Simulation summary

Crystal & Space group & System & Theory & Remark & Result \\
\hline
gaseous HfCl3Br & - & name: bromotrichlorohafnium & binary-encounter-Bethe (BEB) theory on G0W0 levels//ωB97X-D3(BJ) & not checked against measurements & peak total electron-impact ionization cross section 17.9 Å²; electron energy at the peak of the ionization cross section 68 eV \\
F–Si(100)(2×1) with one Si–F bond per dimer atom & - & N atom (bonded to 2 C and Hf; N-C 1.45 Å, N-Hf 2.00 Å) of intact adsorbed HfCp(NMe2)3, 0.85 nm⁻² coverage & HSE06 ΔSCF on r2SCAN+rVV10 geometries & its lab check passed, but had no case like this; partly dissociated, with a bond stretched by over 18%; at best metastable, as a reacted form is lower & core-level N 1s binding energy (from the vacuum level of the adsorbate-free surface, calibrated to one measured line) 403.97 eV \\
BCl$_3$ on β-Si$_3$N$_4$(0001) with 6.0 Si-H and 6.0 NH per nm² & - & molecular adsorbate, areal density 0.67 nm⁻² & r2SCAN+rVV10 & not checked against measurements & adsorption energy (negative if bound) -0.50 eV \\
HI adsorbed on Al-terminated RuAl(100) precovered with 13.0 O per nm² & - & 1.07 nm² cell & RPBE//rev-vdW-DF2 & the same calculation in rev-vdW-DF2 missed its lab check on clean surfaces; the surface itself rearranges; the layer rearranges into a lower form than its reference; the layer has a lower arrangement that the search missed; may include a further rebuilding of the surface & adsorption energy (negative if bound) 0.08 eV; change in adsorption energy from the clean surface (positive if weaker) 0.11 eV \\
the reaction 10 TiF4(g) + 12 SiHCl3(g) → TiSi2(s) + 9 TiCl4(g) + 10 SiF4(g) + 6 H2(g) & - & - & ωB97M(2) with measured sublimation enthalpies and rev-vdW-DF2's formation energy of the solid & the same calculation in ωB97M-V missed its lab check & reaction enthalpy at 298 K -12.51 eV \\
Ir & No. 225 & defect pair of silicon and off-center oxygen, each replacing one iridium atom,, 108-site supercell, pair separation 4.26 Å, lattice-site separation 4.72 Å, 1 common host neighbor, O coordinated by 3 Ir & r²SCAN & this method missed its lab check on indium's pairs in Cu and Ag; may include binding to the vacancy beside O; the interaction reaches far, so further shells and periodic images may matter & binding energy (positive if they attract) 0.122 eV \\
amorphous GeS$_2$ with one added Mo atom & - & charge state +2, averaged over the lowest-energy site in each cell & r²SCAN & this method missed its lab check; a learned potential made the glass; the guest binds to a flaw of the glass in some cells; charge or spin leaves the guest in some cells; an electronic state is unsure & distance from Mo to its nearest atom 2.31 Å \\
a-In-Zn-O (cation ratio In:Zn = 1:3) & - & O atom (bonded to 2 In and 2 Zn at 1.97 to 2.24 Å), quenched structure 5, no defects & HSE06 on r2SCAN geometries & such values missed their lab check; a learned potential made the glass & quadrupole coupling C_Q of ¹⁷O 2.49 MHz \\
bixbyite Y$_2$O$_3$ & - & Hf$_\text{Y}$–N$_\text{O}$, charge -1, spin 1/2, on the Y site with 6 O at a mean 2.28 Å, about C1 symmetry, nucleus: Y with 6 O at 2.24 to 2.38 Å, 3.81 Å from the atom with the most spin & r2SCAN on HSE06 geometries & hardly checked against measurements for such a metal; the orbital term is left out, and may be large; the isotropic part lacks core polarization & isotropic ⁸⁹Y hyperfine coupling a -18.4 MHz; axial ⁸⁹Y hyperfine coupling b (A∥ = a + 2b) -2.72 MHz \\
aqueous conversion of [Co(C2H3O2)(OH)(H2O)4]⁺ (octahedral, singlet, ligand bound by 1 carboxyl O) to [Co(C2H3O2)(OH)(H2O)3]⁺ (octahedral, singlet, ligand bound by 2 carboxyl O) & - & balanced by liquid water; ligand, in any protonation state: acetate & LC-ωPBE-D3(BJ)/SMD//B3LYP-D4 with no outer waters & not checked against measurements & standard Gibbs energy change at 25 °C 4.6 kJ/mol \\
gaseous CoCp(py) & - & name: (cyclopentadienyl)(pyridine)cobalt & ωB97M-V//ωB97X-D3(BJ) & - & Co 3d share of the orbital emptied by vertical ionization 88 %; C 2p share of the orbital emptied by vertical ionization 10 %; root-mean-square radius of the orbital emptied by vertical ionization 1.2 Å \\
amorphous Y$_2$O$_3$ with one added Ru atom & - & charge state 0, averaged over the lowest-energy site in each cell & PBEsol on r2SCAN geometries & not checked against measurements; a learned potential made the glass; the glass settled further in some cells & solution energy (against bulk Ru) 3.31 eV; solution energy (against a free Ru atom) -4.46 eV \\
amorphous InGaZnO4 with 6.9 OH per nm² & - & band of the Al-O stretch of OH bonded to Al and In (one mode per cell) at the reacting site before the step O-H* + O-AlCl2* → (O)2AlCl* + HCl (earlier: AlCl3 monomer binds at O-H and loses Cl as HCl), 1.2 nm² cell & rev-vdW-DF2 & such values missed their lab check in r2SCAN+rVV10; one small patch, and a learned potential made the glass; other bonds also changed, which the equation doesn't show & harmonic wavenumber 676 cm-1 \\
4H-SiC & - & Si$_\text{C}$–V$_\text{C}$, h and k C sites, moment 1 μB for q = +1 and 0 μB for q = 0, metastable structure for q = +1 & r²SCAN & - & mass-weighted displacement ΔQ between the charge states (+1/0) 1.76 amu^½ Å; largest displacement of an atom between the charge states (+1/0) 0.19 Å \\
Y on W's site in amorphous Ta40W35Si25 & - & mean over sites & RPBE on r2SCAN geometries & not checked against measurements; a learned potential made the glass; only 2 sites gave a value & substitution energy (against bulk Y and bulk W) 1.31 eV \\
wurtzite ZnO & P63mc & Ir on Zn's site, net spin 2 μB at charge +1 and 3 μB at charge 0 & DD-r2SCAN & a lower electronic state was found; one vibration describes it poorly; from an extrapolated curve; such values missed their lab check & Huang Rhys factor (charge 0, from the geometry of charge +1) 64 \\
isolated B adatom on an h-BN monolayer & - & - & r2SCAN+rVV10 & this method missed its lab check on barriers & hopping diffusion barrier in the easiest direction 0.298 eV \\
Si3N4 on the polar faces of Al0.25Ga0.75N & - & N atom (bonded to 2 Al at 1.84 to 1.94 Å and 2 Ga at 1.90 to 1.91 Å; 4.6 Å from the defect's centre; 1.3 Å into the Al0.25Ga0.75N from the interface at the N face (000-1) of Al0.25Ga0.75N) at an N vacancy (charge +3; 5.8 Å into the Al0.25Ga0.75N from the interface at the N face (000-1) of Al0.25Ga0.75N) in a stack & HSE06 ΔSCF & atoms' shifts narrowly missed their lab check; one small model of the interface & core-level N 1s binding-energy shift (relative to the same atom without the defect) 1.92 eV \\
Al(N(CH$_3$)$_2$)2* + ZrI$_4$* → Al(N(CH$_3$)$_2$)2I* + ZrI$_3$* on Al-terminated D0_23 ZrAl$_3$(110) & - & - & r2SCAN+rVV10//rev-vdW-DF2 & the same calculation in rev-vdW-DF2 missed its lab check & activation barrier from the separately adsorbed reactants 0.56 eV \\
Ga$_2$O$_3$ (amorphous) & - & reaction Ga-O + NH3 → Ga-NH2 + H-O of one molecule with one Ga-O bond, one typical site with d(Ga–O) = 1.84 Å, CN(attacked Ga) = 4 O, CN(leaving O) = 3 Ga, ∠Ga–O–Ga = 114° and 114° to this bond, no molecule present yet & r2SCAN+rVV10 & a learned potential made the glass & Bader charge of the attacked Ga 1.93 e; Bader charge of the leaving O -1.30 e \\
decomposition of chemisorbed or physisorbed CH$_2$C(C)NCCHN to surface-bound CHC(C)NCCHN and H on Co/Si-terminated CoSi$_2$(110) & - & - & optB88-vdW//rev-vdW-DF2 & not checked against measurements & reaction energy (each species adsorbed separately) 0.23 eV \\
corundum (Al$_2$O$_3$) & - & P$_\text{Al}$ center, charge -4, C1 symmetry, atom: the defect's P, with 2 O and 2 Al as neighbours & HSE06 at r2SCAN's lattice & - & single-atom (Einstein) wavenumber (stiffest axis, with all other atoms held) 479 cm-1 \\
single Cl-for-O substitution in an amorphous oxide with cation composition In:Ga:Zn = 2:2:1 & - & averaged across sites & HISS + transition-state theory with r2SCAN prefactors & a learned potential made the glass; not checked against measurements; a lower hop is often missed; one hop doesn't show how mobile it is & log10 of the lowest-barrier hop's rate per second (charge +1, Cl moves to another place, at 100 °C) -3.6; log10 of the lowest-barrier hop's rate per second (charge +1, Cl moves to another place, at 250 °C) 1.3; log10 of the lowest-barrier hop's rate per second (charge +1, Cl moves to another place, at 400 °C) 4.0 \\
non-crystalline silicon oxycarbide containing 9 atom % C but no H (simulation cell Si$_{42}$C$_{10}$O$_{64}$) & - & reaction Si-O + H2S → Si-SH + H-O of one molecule with one Si-O bond, at one 1.67 Å bond selected for low transition-state and product energies, attacked Si coordinated by 4 O, leaving O by 2 Si, Si–O–Si angle 133° & r2SCAN+rVV10 & the glass is a bond-switching model & theoretical gap of the cell at Γ (before the molecule comes) 5.06 eV; theoretical gap of the cell at Γ (with the molecule beside it, before it reacts) 4.21 eV; theoretical gap of the cell at Γ (at the transition state) 5.02 eV; theoretical gap of the cell at Γ (in the product) 4.40 eV \\